## KNaZrCl6 (P-31c)
r²SCAN+rVV10 results
EFG Vzz (K): 0.039 ×10²¹ V/m²
electric field gradient asymmetry η at the potassium nucleus: 0.00
magnitude of the K quadrupole coupling constant: 0.056 MHz
highest K NQR frequency: 0.028 MHz
EFG Vzz (Na): 0.198 ×10²¹ V/m²
electric field gradient asymmetry η at the sodium nucleus: 0.00

## Cr4RuRh (F-43m)
DFT (r2SCAN) results
EFG Vzz (Cr): -4.74 ×10²¹ V/m²
electric field gradient asymmetry η at the chromium nucleus: 0.01
magnitude of the Cr quadrupole coupling constant: 17.2 MHz
highest Cr NQR frequency: 8.59 MHz
EFG Vzz (Ru): -0.01 ×10²¹ V/m²
EFG Vzz (Rh): 0.01 ×10²¹ V/m²

## Tl3Cd2NiF9 (P-3m1)
r²SCAN+U results
EFG Vzz (Cd): -0.40 ×10²¹ V/m²
electric field gradient asymmetry η at the cadmium nucleus: 0.03
EFG Vzz (Ni): 0.015 ×10²¹ V/m²
electric field gradient asymmetry η at the nickel nucleus: 0.09
magnitude of the Ni quadrupole coupling constant: 0.059 MHz
highest Ni NQR frequency: 0.029 MHz

## Fe₄Ni₁₅Zn (#123)
DFT (r2SCAN) results
EFG Vzz (Zn): 0.30 ×10²¹ V/m²
electric field gradient asymmetry η at the zinc nucleus: 0.00
magnitude of the Zn quadrupole coupling constant: 0.896 MHz
highest Zn NQR frequency: 0.269 MHz

## K₂TlPuF₆ (#14)
r²SCAN+U results
EFG Vzz (K): -1.84 ×10²¹ V/m²
electric field gradient asymmetry η at the potassium nucleus: 0.92
magnitude of the K quadrupole coupling constant: 2.69 MHz
highest K NQR frequency: 1.52 MHz
EFG Vzz (Tl): -9.23 ×10²¹ V/m²
electric field gradient asymmetry η at the thallium nucleus: 0.58

## Cu₄Au₃Al (#71)
DFT (r2SCAN) results
EFG Vzz (Al): 0.60 ×10²¹ V/m²
electric field gradient asymmetry η at the aluminum nucleus: 0.49
magnitude of the Al quadrupole coupling constant: 2.13 MHz
highest Al NQR frequency: 0.612 MHz

## YMgO(BO₃) (#62)
DFT (r2SCAN) results
EFG Vzz (Mg): -2.89 ×10²¹ V/m²
electric field gradient asymmetry η at the magnesium nucleus: 0.37
magnitude of the Mg quadrupole coupling constant: 13.9 MHz
highest Mg NQR frequency: 4.07 MHz
EFG Vzz (Y): 9.31 ×10²¹ V/m²
electric field gradient asymmetry η at the yttrium nucleus: 0.54

## Rb₂PbNp₂Se₆ (#12)
r²SCAN+rVV10 results
EFG Vzz (Rb): -3.75 ×10²¹ V/m²
electric field gradient asymmetry η at the rubidium nucleus: 0.49
magnitude of the Rb quadrupole coupling constant: 12.1 MHz
highest Rb NQR frequency: 6.30 MHz
EFG Vzz (Pb): -3.31 ×10²¹ V/m²
electric field gradient asymmetry η at the lead nucleus: 0.19